Calculated properties

strontium yttrium oxide Sr3Y2O6 (space group #139); DFT (r2SCAN); electron density-of-states effective mass: 0.42 m_e; CB effective density of states at 300 K: 6.8e+18 cm⁻³; CB1–CB2 separation: 1.17 eV; mh: 1.5 m_e; hole DOS mass mdh: 2.6 m_e; hole effective density of states (Nv) at 300 K: 1e+20 cm⁻³
silver chromium titanium sulfide Ag3Cr3TiS8 (space group #8); DFT (r2SCAN); electron density-of-states effective mass: 4.0 m_e; CB effective density of states at 300 K: 2e+20 cm⁻³; E(next same-spin CB) − E(lowest CB): 0.03 eV; mh: 0.68 m_e; hole DOS mass mdh: 0.78 m_e; hole effective density of states (Nv) at 300 K: 1.7e+19 cm⁻³
potassium strontium plutonium oxide K3Sr2PuO6 (space group #12); DFT (r2SCAN); electron density-of-states effective mass: 30 m_e; CB effective density of states at 300 K: 4e+21 cm⁻³; E(next same-spin CB) − E(lowest CB): 0.39 eV; mh: 14 m_e; hole DOS mass mdh: 15 m_e; hole effective density of states (Nv) at 300 K: 1.5e+21 cm⁻³
Ga2TeSe2 (space group #109); r2SCAN+rVV10; electron density-of-states effective mass: 0.98 m_e; CB effective density of states at 300 K: 2.4e+19 cm⁻³; CB1–CB2 separation: 0.87 eV; mh: 1.4 m_e; hole DOS mass mdh: 2.0 m_e; hole effective density of states (Nv) at 300 K: 7.3e+19 cm⁻³